DFT results

1. C₆H₁₈BGaO (space group P2₁/c, no. 14), under 1 GPa pressure: TM electron effective mass m* 0.94 m_0